## AuAlS2 in P3m1, with the lattice vectors of AgAlS2
HSE12 results
calculated minimum direct band gap: 2.738 eV